Calculated properties

[r2SCAN] Fe3Pd4 [I4/mmm]: maximum magnetic moment on an individual atom = 3.30 Bohr magnetons, spontaneous magnetization = 1.30 T, magnitude of the spin polarisation P at the Fermi energy = 59 %, lowest energy among non-FM spin configurations, referenced to FM = 9 meV per magnetic atom
[r2SCAN] O6RuSr2Ta [C2/m, no. 12]: maximum magnetic moment on an individual atom = 0.61 Bohr magnetons, spontaneous magnetization = 0.09 T, magnitude of the spin polarisation P at the Fermi energy = 100 %, lowest energy among non-FM spin configurations, referenced to FM = 40 meV per magnetic atom
[r2SCAN] antiperovskite Mn3NZn [Pm-3m, no. 221]: maximum magnetic moment on an individual atom = 3.02 Bohr magnetons, spontaneous magnetization = 0.00 T, magnitude of the spin polarisation P at the Fermi energy = 0.00 %, lowest energy among non-FM spin configurations, referenced to FM = -23 meV per magnetic atom; vs observed: ordered moment 1 μB (cubic, for Mn, 4.2 K, Mn II site)
[r2SCAN] MnO5V2 [Cmcm, no. 63]: maximum magnetic moment on an individual atom = 3.98 Bohr magnetons, spontaneous magnetization = 0.00 T, lowest energy among non-FM spin configurations, referenced to FM = -15 meV per magnetic atom